First-principles data

compound & symmetry & case & method & remark & result \\
\hline
Li$_{14}$Mn$_{2}$O$_{9}$ & P$\bar{3}$, no. 147 & +1% biaxial strain in the (0001) plane & HISS & - & largest spin moment on one atom 4.127 μB; energy relative to the unstrained cell 0.859 meV/atom; mean in-plane stress, positive in tension 1.474 GPa \\
MnGeCl$_{4}$ & C2/m, no. 12 & - & HSE06 & - & largest spin moment on one atom 4.614 μB \\
C14H10Br4FeS9 & P-1 & - & HSE06+D3(BJ) & - & largest spin moment on one atom 3.984 μB \\
MoAsO$_{5}$ & C2/c, no. 15 & at 4 GPa & HSE06 & - & largest spin moment on one atom 0.863 μB \\
scheelite-type samarium(III) arsenate & - & - & r²SCAN & - & largest spin moment on one atom 4.937 μB \\
Hf$_{2}$ZrVO$_{8}$ & P$\bar{4}$2m, no. 111 & - & r²SCAN & - & largest spin moment on one atom 0.967 μB; median energy of the optical transitions 8.101 eV \\
SrMnSO$_{6}$ & P312, no. 149 & - & r²SCAN & - & largest spin moment on one atom 2.594 μB; orbital moment of the most magnetic element -0.016 μB \\
BaVAs$_{2}$O$_{8}$ & C2/m, no. 12 & - & r²SCAN & - & largest spin moment on one atom 0.991 μB \\
manganese molybdate (MnMoO$_{4}$) & P4/nbm, no. 125 & on the lattice of CaMoO4 & r²SCAN & - & largest spin moment on one atom 4.613 μB; median energy of the optical transitions 6.501 eV \\
Mn$_{3}$C$_{4}$ & Immm, no. 71 & - & PBEsol & doubtful & largest spin moment on one atom 2.585 μB \\
Tl$_{2}$MnGeTe$_{4}$ & I$\bar{4}$2m, no. 121 & - & rSCAN & - & largest spin moment on one atom 4.269 μB \\
V$_{2}$OH$_{2}$F$_{2}$ & C2/c, no. 15 & - & TASK & - & largest spin moment on one atom 2.106 μB \\
Li$_{2}$MnCl$_{4}$ & I$\bar{4}$2m, no. 121 & +0.8% biaxial strain in the (001) plane & HSE06 & - & largest spin moment on one atom 4.292 μB \\
MgCrSi4O10 & P4/ncc & - & TASK & - & largest spin moment on one atom 3.821 μB \\
Sr$_{2}$RuAlO$_{6}$ & Fm$\bar{3}$m, no. 225 & - & MS2 & not the ground state & largest spin moment on one atom 1.911 μB \\
Ti3RuFe2Ge3 & Ima2 & - & PBE & - & largest spin moment on one atom 0.000 μB \\